Calculated properties

one Ta atom on a free-standing pristine MoS2 monolayer with the trigonal prismatic 1H structure by rev-vdW-DF2 on r2SCAN+rVV10 geometries (remark: not checked against measurements; a trap on the path costs more to leave) => barrier to pass through the sheet from where it lands 1.87 eV
cubic Al in Fm-3m, free-standing 0.69 nm thick (111) film, 3 atomic layers, with 7.3 H atoms/nm² adsorbed in an ordered layer on the top face, 300 K, current along [1-21] by r2SCAN meta-GGA (remark: not checked against measurements; the adsorbed layer is unstable against desorbing as molecules) => ballistic conductance per width (Fermi level shifted by -0.2 eV) 7.59 G₀/nm, ballistic conductance per width (Fermi level shifted by -0.1 eV) 8.30 G₀/nm, ballistic conductance per width (Fermi level shifted by +0.1 eV) 7.51 G₀/nm, ballistic conductance per width (Fermi level shifted by +0.2 eV) 8.04 G₀/nm
cubic Cu2ScAl in Fm-3m by r2SCAN + Boltzmann transport with electron-phonon scattering (remark: this method missed its lab check) => phonon-limited resistivity at 295 K 13.3 μΩ cm, electron mean free path at 295 K, as ρλ over the phonon-limited resistivity 9.34 nm
AlAs(110) clean surface, neutral Zn atom on Al's site, 1.36 nm² cell by r2SCAN+rVV10 (remark: this method missed its lab check; may include the trapping of the dopant's carrier) => segregation energy from the sixth atomic layer to the top atomic layer (negative if favourable) -0.59 eV, segregation energy from the sixth atomic layer to the second atomic layer (negative if favourable) -0.09 eV, segregation energy from the sixth atomic layer to the third atomic layer (negative if favourable) -0.05 eV, segregation energy from the sixth atomic layer to the fourth atomic layer (negative if favourable) -0.01 eV
non-crystalline In-Ga oxide of metal composition In:Ga = 2:1, O atom (bonded to 1 In and 2 Ga; 3.33 Å from the defect) at interstitial H (charge -1; as a hydroxyl; nearest metals In at 2.4 Å, In at 2.6 Å, In at 2.7 Å, In at 2.8 Å and Ga at 3.1 Å) by HSE06 on r2SCAN geometries (remark: such values missed their lab check; a learned potential made the glass; metals trap two of the electrons, and in HSE06 such forms are almost never as stable as charge +1) => quadrupole coupling C_Q of ¹⁷O 5.07 MHz
O_i in a-Ga-Zn-O (Ga:Zn = 2:1), at a site where it rests at charge 0 as a peroxide ion, with O bonded to Ga at 1.86 Å, Ga at 1.92 Å, and O bonded to Ga at 2.04 Å, Zn at 2.11 Å, Fermi level at the conduction band minimum, against ½O2 by HSE06 (relaxed in HSE06) (remark: a learned potential made the glass; not checked against measurements, and a related check on crystals missed; one site in one model) => formation energy (charge 0) 1.16 eV, formation energy (charge -2) -2.46 eV
interstitial H at the metastable form of the coincidence interface of Si-terminated NiSi2(111) with N-terminated TiN(111), one solute atom per 0.88 nm², matched at 7:12 surface cells, rotated by 10.9°, TiN strained by -2.8% and -2.8% by RPBE (remark: the same calculation in r2SCAN missed its lab check; an idealized interface, with no sites tried inside the TiN; the clean interface may be only metastable; the conductor would break within itself first; the fracture surfaces are metastable) => Rice-Wang change in the work of separation per solute atom (negative if embrittling) (solute on the TiN fracture surface) -1.31 eV
helium–iridium neutral-atom pair in isolation, lowest electronic state found, classical scattering by the repulsive part of the potential, by centre-of-mass energy by scalar-relativistic CCSD(T) (remark: not checked against measurements; less sure, as one determinant describes the pair poorly) => momentum-transfer cross section (at 100 eV) 1.67 Å², momentum-transfer cross section (at 300 eV) 0.904 Å², momentum-transfer cross section (at 1000 eV) 0.397 Å², momentum-transfer cross section (at 3000 eV) 0.160 Å²
electron-impact ion-pair formation from gas-phase SiCl2(CO) producing SiCl2⁻ and CO⁺ by CCSD(T)//ωB97X-D3(BJ) (remark: not checked against measurements) => thermochemical threshold energy at 0 K 12.86 eV
[Bi(H2O)8]³⁺(aq) + C2H3N3(aq) ⇌ [Bi(C2H3N3)(H2O)7]³⁺(aq) + H2O, ligand, in any protonation state: 1,2,4-triazole by r2SCAN-D4/SMD//B3LYP-D4 with no outer waters (remark: the same calculation in ωB97M-V/SMD missed its lab check; the method's mean absolute error on like measurements is 8.8 log units) => log10 of the binding constant at 25 °C -0.4
clean (110) facet of W, reaction Mo(cht)(CO)3 → C10H7MoO3* + H* (by C-H scission; Mo(cht)(CO)3 = tricarbonyl(cycloheptatriene)molybdenum) at a full inhibitor layer of 3-hexyne (bound by hexyne → C6H9* + ½ H2; 3.4 per nm²), less one molecule per cell,, 1.48 nm² cell by rev-vdW-DF2//r2SCAN+rVV10 (remark: not checked against measurements; other bonds change too; the top may be a constrained point on the way into the layer) => transition-state energy (relative to the separated reactants) 0.82 eV, shift of the transition-state energy by the inhibitor (inhibited less uninhibited surface, each at its best site) 6.07 eV
the reaction N2H4* → 2 NH2* on Ru(0001) precovered with 1.3 (Cp) per nm², 1.59 nm² cell by harmonic transition-state theory on r2SCAN+rVV10//rev-vdW-DF2 (remark: the same calculation in rev-vdW-DF2 missed its lab check on clean surfaces' barriers) => log10 of the forward rate constant in s⁻¹ (200 °C) 9.8, log10 of the forward rate constant in s⁻¹ (300 °C) 10.3, log10 of the forward rate constant in s⁻¹ (400 °C) 10.7, log10 of the backward rate constant in s⁻¹ (300 °C, per site at unit coverages) -7.9